Calculated properties

With r2SCAN meta-GGA, we obtain for Li2MnRhO6 (C2) a b-axis hole effective mass of 1.4 m0 and a hole effective mass along a of 1.6 m0. Calculations on C$_{10}$H$_{10}$N$_4$NiS$_4$ (No. 15) with r2SCAN+rVV10 yield a b-axis hole effective mass of 3.6 m0, an effective mass of holes at an angle of 16° to [101] of 11 m0 and an effective mass of holes at an angle of 24° to [10$\bar{1}$] of 17 m0. With r2SCAN+U, we obtain for BiMg2FeO6 (R3) a hole effective mass in the ab plane of 4.0 m0 and an effective hole mass along the crystallographic c axis of 3.0 m0. With r2SCAN+U, we obtain for V$_2$O$_4$(OH) (No. 12) a b-axis hole effective mass of 1.2 m0, a hole band mass in a direction inclined at 2° to [100] of 3.9 m0 and a valence-band hole effective mass at an angle of 2° to the reciprocal axis c* of 34 m0. With r2SCAN meta-GGA, we obtain for RbY$_3$F$_{10}$ (No. 186) a hole effective mass in the ab plane of 46 m0. With r2SCAN+U, we obtain for MgMn(CO$_3$)$_2$ (No. 148) a hole effective mass in the ab plane of 5.9 m0. With r2SCAN meta-GGA, we obtain for La$_2$AlP$_3$ (No. 15) an effective mass of holes at an angle of 18° to [101] of 0.31 m0, an effective mass of holes at an angle of 23° to [10$\bar{1}$] of 0.69 m0 and a b-axis hole effective mass of 1.5 m0. With r2SCAN+U, we obtain for ErCrO3 (Pnma) a hole effective mass along a of 3.3 m0, an effective hole mass along the crystallographic c axis of 3.9 m0 and a b-axis hole effective mass of 4.2 m0. Calculations on C4H8N2NiO6 (P21/c) with r2SCAN+U+rVV10 yield an effective hole mass along a direction tilted 13° from the c axis of 7.4 m0, a b-axis hole effective mass of 22 m0 and a hole eff. mass (13° from bc-plane normal) of 34 m0. With r2SCAN+U, we obtain for Cs$_2$CoTeO$_6$ (No. 12) an effective hole mass along the crystallographic c axis of 2.9 m0, a hole effective mass along a of 24 m0 and a b-axis hole effective mass of 28 m0. Calculations on MoNCl$_3$ (No. 2) with r2SCAN+rVV10 yield a hole band mass in a direction inclined at 18° to [100] of 4.0 m0, an effective mass of holes at an angle of 12° to [111] of 7.1 m0 and an effective mass of holes at an angle of 19° to [01$\bar{1}$] of 13 m0. With r2SCAN+U, we obtain for CsFeF$_4$ (No. 129) a hole effective mass in the ab plane of 4.1 m0. With r2SCAN+U+rVV10, we obtain for Fr2WOCl5 (I4mm) a hole effective mass in the ab plane of 10 m0 and an effective hole mass along the crystallographic c axis of 6.3 m0. Calculations on Rb$_3$Tl$_2$Br$_9$ (No. 164) with r2SCAN+rVV10 yield a hole effective mass in the ab plane of 1.8 m0 and an effective hole mass along the crystallographic c axis of 2.0 m0. With r2SCAN+U, we obtain for BaYbCo4O7 (Cc) a b-axis hole effective mass of 3.7 m0, a hole band mass in a direction inclined at 8° to [100] of 5.3 m0 and a valence-band hole effective mass at an angle of 8° to the reciprocal axis c* of 20 m0. Calculations on K$_3$Tm$_2$SbTe$_6$ (No. 12) with r2SCAN+rVV10 yield a hole band mass in a direction inclined at 2° to [100] of 0.75 m0, a b-axis hole effective mass of 0.83 m0 and a valence-band hole effective mass at an angle of 2° to the reciprocal axis c* of 13 m0.